DFT results

Formula, Case, Method, Remark, Segregation energy from the ninth atomic layer to the top atomic layer (negative if favourable) [eV], Segregation energy from the ninth atomic layer to the second atomic layer (negative if favourable) [eV], Segregation energy from the ninth atomic layer to the third atomic layer (between the dimer rows) (negative if favourable) [eV], Segregation energy from the ninth atomic layer to the third atomic layer (under a dimer row) (negative if favourable) [eV], Segregation energy from the ninth atomic layer to the fourth atomic layer (between the dimer rows) (negative if favourable) [eV], Segregation energy from the ninth atomic layer to the fourth atomic layer (under a dimer row) (negative if favourable) [eV]
Br-passivated Si(001)-(2×1), "neutral Pb atom on Si's site, in-plane supercell area 2.36 nm²", RPBE//r2SCAN+rVV10, r2SCAN+rVV10 missed its lab check, -0.38, -0.18, -0.24, 0.04, -0.23, 0.15